Calculations on a rearranged form of bare monoclinic ZrO2(001), after replacing 5.6 O per nm² by 2 F each (1.07 nm² cell) with r2SCAN+rVV10 (remark: from a provisional projection) yield a bond-averaged F-Zr ICOHP for added F atoms with Zr coordination number 2 of -3.81 eV and a mean fluorine–zirconium bond order (ICOBI) for added fluorine bound to 2 Zr of 0.41. Calculations on B_Al-H_i in wurtzite aluminum nitride (charge 0, spin 1/2, about Cs symmetry, nucleus: B with 3 N at 1.60 Å and 2 Al at 2.45 to 2.46 Å, part of the defect and with the most spin) with HSE06 hybrid DFT (remark: this charge is never the stable one; in a test radical the isotropic part was over 25% off the all-electron value) yield a boron-11 hyperfine tensor eigenvalue closest to zero of 85.7 MHz, an intermediate-magnitude principal value of the ¹¹B hyperfine tensor of 85.8 MHz, a principal ¹¹B hyperfine coupling constant with the largest absolute value of 193 MHz and a core-polarization correction to the ¹¹B Fermi-contact hyperfine coupling of -48.8 MHz. Calculations on the reaction AlH3(N(CH3)3)* → AlH3* + N(CH3)3* on Mo(110) precovered with 2.3 (Cp) per nm² (1.75 nm² cell) with rev-vdW-DF2 (remark: this method missed its lab check on clean surfaces' barriers; the clean surface was searched harder than the layer; the clean surface's cell may differ in width) yield a change in transition-state energy from the clean surface, with both energies relative to the gas of -0.14 eV. Calculations on the reaction MoBr4* → MoBr3* + Br* on Si-terminated Mo3Si(110) precovered with 5.9 I per nm² (1.35 nm² cell) with r2SCAN+rVV10//rev-vdW-DF2 (remark: the same calculation in rev-vdW-DF2 missed its lab check on clean surfaces' barriers; any barrier to entering the layer is left out) yield a transition-state energy relative to the gas-phase reactant of 0.14 eV. With r2SCAN meta-GGA, we obtain for t-phase ZrO2 (P42/nmc) with 6.25% Nd (cation-site basis) and 1.56% compensating O vacancies (O-site basis) (clamped to the polar phase's (001) plane at 0% biaxial strain, in its own lowest orientation, one quasi-random Zr30Nd2O63 cell) (remark: not checked against measurements) a smallest of the three pseudocubic lattice parameters of 5.096 Å, a median of the three pseudocubic lattice parameters of 5.129 Å and a longest pseudocubic lattice constant of 5.311 Å. Calculations on Si3H8* → SiH3SiH2SiH2* + H* on a NiSi(111) slab (Ni/Si-terminated) with a preadsorbed Cp coverage of 1.9 nm⁻² (1.54 nm² cell) with rev-vdW-DF2 (remark: this method missed its lab check on clean surfaces' barriers; getting through the layer probably has a higher barrier) yield a forward barrier E_a,fwd, referenced to the adsorbed reactant of 0.14 eV, a reverse activation energy relative to the separately adsorbed products of 1.42 eV and a transition-state energy relative to the gas-phase reactant of -0.45 eV. Calculations on near-interface O interstitial in Al2O3/Ge(001) (0.1 Å into the amorphous Al2O3 from interface 2, the lower (001) face of Ge against Al2O3, bonded to 1 Al + 2 Ge at charge 0, bonded to 2 Ge at charge -2) with r2SCAN meta-GGA (remark: one site in one model; shallow levels aren't counted; the defect moves or rebonds away from this site) yield a defect charge stable across the Ge bandgap of 0.00 e. Calculations on Y migration by the vacancy mechanism in NiAl (Pm-3m) (on Al's site, paired with a vacancy of Al, rich limits set by the pure elements or spontaneous vacancies, ignoring other compounds) with r2SCAN meta-GGA (remark: this method missed its lab check; diffusion in real samples may be far faster) yield an activation energy of diffusion with equilibrium vacancies, Ni-rich of 2.58 eV and an activation energy of diffusion with equilibrium vacancies, Al-rich of 3.64 eV. With r2SCAN+rVV10, we obtain for a free-standing (0001) film of 6 cation layers cut from hexagonal (P-3m1) La2O3 (indexed on a 3.9 × 3.9 × 6.1 Å cell, 2×2 cell, bare, doped with 1 Lu for La per 53 Å² cell, dopants in the second cation layer) (remark: not checked against measurements) a solution energy (taking up bixbyite Lu2O3 and giving off hexagonal La2O3) of 0.548 eV per Lu and a change in vacuum-level offset upon doping (face nearer the dopants minus far face) of 0.06 eV. Calculations on the reaction Ti(N(CH3)2)2(NH3)(Cp)* → Ti(N(CH3)2)(NH3)(Cp)* + N(CH3)2* on N/Ti-terminated TiN(100) with r2SCAN+rVV10//rev-vdW-DF2 (remark: the same calculation in rev-vdW-DF2 missed its lab check; the barrier may be too low, as DFT didn't follow the whole path) yield a forward barrier E_a,fwd, referenced to the adsorbed reactant of 0.38 eV. Calculations on the Au_Si defect in zincblende SiGe (#216) (an ordered alloy, charge 0, spin 1/2, about Cs symmetry, nucleus: Au with 4 Ge at 2.43 to 2.51 Å, part of the defect, 2.5 Å from the atom with the most spin) with PBEsol on HSE06 geometries (remark: not the lowest state that a search found; the ground state is unsure; sensitive to the k-mesh) yield a ∫(ρ↑ − ρ↓) dV over the atom's Voronoi cell of 0.132 electrons. With PBEsol on rescaled r2SCAN geometries, we obtain for C at a vacancy trap on the Zr sublattice of ZrB2 (zirconium diboride) (#191) (C next to 3 B, host B displaced off the lattice sites, including the vacancy's formation, C taken from diamond, removed Zr referred to the pure element) (remark: not checked against measurements) an E_sol (no ZPE) of 8.50 eV. With HSE06 on r2SCAN geometries, we obtain for an O atom (bonded to 1 Ga and 3 Zn; 2.48 Å from the defect) at interstitial H (charge -1; as H on metal; nearest metals Zn at 1.5 Å, Zn at 2.0 Å, Zn at 2.7 Å, Zn at 2.8 Å and Zn at 3.0 Å) in amorphous oxide of Ga and Zn in the atomic ratio 1:5 (remark: such values missed their lab check; a learned potential made the glass; usually not the lowest form at this charge) a C_Q(¹⁷O) of 1.00 MHz. Calculations on an O atom (bonded to 4 In; 3.12 Å from the defect) at an O vacancy holding one H (charge +1; as H on metal; the missing O was bonded to 3 In and 1 Ga; nearest metals In at 2.1 Å, Ga at 2.2 Å, In at 2.2 Å, In at 2.5 Å and In at 3.4 Å) in amorphous oxide of In and Ga in the atomic ratio 3:1 with r2SCAN meta-GGA (remark: not checked against measurements; a learned potential made the glass; without the cell's charged background, about 0.2 eV higher per unit of positive charge; with the core hole its sign may differ) yield an O 1s BE shift (initial state only) vs. mean O BE of the defect-free film of -0.26 eV and an O 1s binding energy shift in the initial-state approximation, relative to the same atom without the defect of 0.09 eV. Calculations on an O atom (bonded to 2 In and 2 Zn; 3.48 Å from the defect) at interstitial H (charge -1; as a hydroxyl; nearest metals Zn at 2.3 Å, In at 2.6 Å, Ga at 2.8 Å, In at 2.9 Å and Zn at 3.0 Å) in a-In–Ga–Zn–O with cation ratio In:Ga:Zn = 5:1:3 with HSE06 on r2SCAN geometries (remark: such values missed their lab check; a learned potential made the glass; it may ionize in a larger cell; metals trap two of the electrons, and in HSE06 such forms are almost never as stable as charge +1) yield a C_Q(¹⁷O) of 4.17 MHz. Calculations on the dissociation of adsorbed SiCl4 into adsorbed SiCl3 and Cl on the Si/Ti-terminated Ti5Si3(0001) surface with RPBE//rev-vdW-DF2 (remark: not checked against measurements; the program warned about an electronic state) yield a reaction energy with each species adsorbed separately of -2.21 eV. With optB88-vdW//rev-vdW-DF2, we obtain for the dissociation of adsorbed SiHCl3 into adsorbed SiCl3 and adsorbed H on the Si-terminated (011) surface of IrSi (b < a < c setting) precovered with 19.1 Ir per nm² (1.57 nm² cell) (remark: the same calculation in rev-vdW-DF2 missed its lab check on clean surfaces' barriers; it binds differently on the clean surface; further bonds break past the saddle) a change in transition-state energy from the clean surface, with both energies relative to the gas of 0.03 eV. Calculations on SiH3(NiPr2) on fluorinated bixbyite Y2O3(111) (3.1 bridging F/nm²) (coverage 0.52 per nm², intact) with rev-vdW-DF2//r2SCAN+rVV10 (remark: not checked against measurements) yield an adsorption energy, defined as E(adsorbate/surface) − E(surface) − E(free adsorbate) of -0.97 eV. With RPBE, we obtain for TiO2 (I41/amd) (anatase structure, in shear on (001) along [010], other stresses relaxed) a Cauchy shear stress τ under 19.2% shear deformation of 5.02 GPa. Calculations on 90° Shockley partial dislocation with an Ru interstitial in Si (silicon) (#227) (Burgers vector 1/6⟨112⟩, line along ⟨110⟩, glide plane (111), core structure: glide set, with the double-period reconstruction, one defect per 15.4 Å of line) with r2SCAN meta-GGA (remark: this method missed its lab check) yield a segregation energy to the dislocation with E_F at VBM + 0.07 eV, sign chosen so that positive means attraction of 0.52 eV and a segregation energy to the dislocation with E_F at VBM + 0.59 eV, sign chosen so that positive means attraction of 0.57 eV. Calculations on the reaction CH3OH* → CH3O* + H* on Ru(0001) precovered with 1.9 chd per nm² (1.59 nm² cell, chd: 1,3-cyclohexadiene) with harmonic transition-state theory on optB88-vdW//rev-vdW-DF2 (remark: the same calculation in rev-vdW-DF2 missed its lab check on clean surfaces' barriers) yield a log10 k_fwd (s⁻¹) at 200 °C of 7.7, a log10 k_fwd (s⁻¹) at 300 °C of 8.6, a log10 k_fwd (s⁻¹) at 400 °C of 9.2 and a lg(k_rev/s⁻¹) at 300 °C, site-normalised, unit coverages of 3.9. Calculations on the recoil ejection of Al from the surface of pristine Al(100) (kick along the outward normal to the Al atom, which has 12 Al-Al bonds to the surface and lies 2.03 Å below the highest atom, 1.27 nm² cell at 0 K, one trajectory after a recoil of 12.36 eV) with r2SCAN molecular dynamics yield a vertical rise Δz of Al at 5.79 fs of 0.54 Å, a vertical rise Δz of Al at 11.97 fs of 1.07 Å, a vertical rise Δz of Al at 17.89 fs of 1.52 Å, a vertical rise Δz of Al at 26.33 fs of 2.05 Å, a vertical rise Δz of Al at 35.3 fs of 2.59 Å and a vertical rise Δz of Al at 42.75 fs of 3.04 Å. Calculations on the reaction 1/2 H2(g) → H(surface) on initially bare GaN(10-10), after adsorbing 2.0 H per nm² (0.99 nm² cell) with RPBE//r2SCAN+rVV10 (remark: not checked against measurements) yield an avg. reaction energy, zero to current coverage of -0.78 eV. With HSE06 hybrid DFT, we obtain for a pair made of vanadium on the silicon site and interstitial fluorine in 4H-silicon carbide (4H polytype, charge -1, spin 1/2, on the hexagonal site of Si, about Cs symmetry, nucleus: Si with 4 C at 1.85 to 1.90 Å, 3.1 Å from the atom with the most spin, mean of 2 alike) (remark: a mean over unlike nuclei or directions; the isotropic part lacks core polarization) a Si-29 contact hyperfine constant of -24.6 MHz and an anisotropic ²⁹Si hyperfine constant b (A∥ = a + 2b) of -1.59 MHz.